RbKPt2O4 (Amm2) by PBEsol → mean density of states in a window of roughly ±0.2 eV centred on EF 0.572 states/eV per atom, Voigt–Reuss–Hill shear modulus 13.12 GPa, Young's modulus (Voigt–Reuss–Hill average) 34.63 GPa, VRH Poisson's ratio 0.320, isotropic aggregate VP 2.925 km/s, vt (polycrystal) 1.506 km/s
Ag2LaSi2 (I4/mmm, no. 139) by HSE06 → mean density of states in a window of roughly ±0.4 eV centred on EF 0.220 states/eV per atom